Computed values

With HSE, we obtain for Sr2LuFeO6 (Fm-3m) (+1% biaxial strain in the (001) plane) (remark: not the ground state) a maximum spin magnetic moment on a single atom of 2.859 μB.
With HSE06+D3(BJ), we obtain for C7H8O2Te (P-1) a calculated minimum vertical band gap of 2.890 eV.